DFT results

Within r2SCAN + a Boltzmann size-effect model, L10 ZnPt ((110)-oriented single crystal, current in the (110) plane at 90° to [001], completely diffuse boundary scattering at the surfaces) (remark: not checked against measurements; its bulk resistivity comes from a calculation that missed its lab check) is found to have a resistivity at 295 K for a film thickness of 5 nm of 11.0 micro-ohm cm, a resistivity at 295 K for a film thickness of 10 nm of 7.71 micro-ohm cm and a resistivity at 295 K for a film thickness of 20 nm of 5.76 micro-ohm cm.

Within PBE0-D3(BJ)//ωB97X-D3(BJ), the gas-phase ion-pair formation e⁻ + NEt → C2H5⁻ + N⁺ + e⁻ (parent molecule: ethylnitrene) (remark: not checked against measurements) is found to have a thermochemical threshold at 0 K of 18.34 eV.

Within LAK on r2SCAN geometries, a Zn atom (neighbours O at 1.91, 1.94 and 1.96 Å; nearest metal Zn at 2.97 Å; 2.37 Å from the defect) at an O vacancy (charge +1; the missing O was bonded to 4 Zn; nearest metals Zn at 1.9 Å, Zn at 2.1 Å, Zn at 2.3 Å, Zn at 2.4 Å and Zn at 3.4 Å) in amorphous In-Zn-O with In:Zn = 1:3 (remark: a learned potential made the glass; the structure isn't a minimum in HSE06; it may ionize in a larger cell; this form is never the stable one in HSE06) is found to have a s-orbital spin population in the atom's PAW sphere of 0.003 electrons, a p-orbital spin population in the atom's PAW sphere of 0.005 electrons and a local d spin magnetization in the PAW sphere of 0.009 electrons.

the Mo monomer on Ta(110) with a quarter of the first-layer atoms replaced by W was studied in transition-state theory on r2SCAN+rVV10 (remark: not checked against measurements; the added element's arrangement is assumed), where its site-to-site jump frequency per path along the easiest direction at 25 °C equals 8.1e-09 s⁻¹, its site-to-site jump frequency per path along the easiest direction at 100 °C equals 0.00011 s⁻¹, its site-to-site jump frequency per path along the easiest direction at 250 °C equals 5.9 s⁻¹ and its site-to-site jump frequency per path along the easiest direction at 400 °C equals 2400 s⁻¹.